First-principles data

Task: estimate the rev-vdW-DF2 result for an ordered monolayer of the silanetriol C10H7F17O3Si (O-H* + R-Si(OH)3 → O-Si(OH)2R* + H2O, R = 1H,1H,2H,2H-perfluorodecyl) on OH-terminated 4H-SiC(0001), one OH per outermost Si atom (3.49 molecules per nm², 2 per cell) (remark: on the hexagonally stacked one of this polytype's two terraces; the silanes aren't cross-linked).
Answer: tail gauche bond count 0 per cell, mean number of adsorbate–substrate bonds 1 per molecule and average adsorbate–substrate bond length d(Si–O) 1.63 Å

Task: estimate the rev-vdW-DF2 result for an ordered monolayer of the carboxylic acid C5H10O2 (R-COOH → RCOO* + H*, R = butyl, H* on a surface anion) on bare rutile SnO2(110) (3.11 molecules per nm², 2 per cell) (remark: sensitive to the slab's thickness).
Answer: tail gauche bond count 0 per cell, mean number of adsorbate–substrate bonds 1.5 per molecule and average adsorbate–substrate bond length d(O–Sn) 2.17 Å